Formula & Space group & System & Theory & ⁴³Ca quadrupolar coupling constant C$_{Q}$ [MHz] & Spin density integrated over the atom's Voronoi cell [electrons] \\
\hline
cubic yttria & - & substitutional Hf on the Y site neighboring substitutional Ca on the Y site, charge +1, spin 1/2, on the Y site with 6 O at a mean 2.28 Å and the Y site with 6 O at a mean 2.28 Å, about C1 symmetry, nucleus: Ca with 6 O at 2.34 to 2.51 Å, part of the defect, 2.51 Å from the atom with the most spin & PBEsol on HSE06 geometries & -4.51 & -0.001 \\
wurtzite gallium nitride & No. 186 & substitutional Fe on the Ga site neighboring substitutional Ca on the Ga site, charge 0, spin 2, about Cs symmetry, nucleus: Ca with 4 N at 2.21 to 2.28 Å, part of the defect, 3.15 Å from the atom with the most spin & DD-PBE0 on HSE06 geometries & -1.74 & -0.002 \\